DFT results

compound, space group, method, bulk modulus [GPa]
CNNpZr, "P4/nmm, No. 129", r²SCAN, 184